Computed values

Crystal	Space group	Case	Functional	Remark	Result
WNi₂Pd₂	Cm	-	HSE06 hybrid DFT	-	computed bandgap energy 0.00 eV
K3AuI2	I4/mmm	-	DFT (PBEsol)	-	lowest q = 0 optical phonon frequency ν_opt (minus sign if imaginary) 19.31 cm-1; ⟨ε∞⟩ 3.263; long-wavelength index of refraction (isotropic average) 1.806; birefringence (ne − no) -0.009
MgInGa4S8	F-43m	-3% uniaxial strain along [111], other dimensions held	DFT (PBEsol)	without LO-TO splitting	ω_max(Γ) 391 cm-1
MgGaAlSeS₂Te	P1	(001) plane strained biaxially by -0.8%	HSE12	-	computed bandgap energy 3.27 eV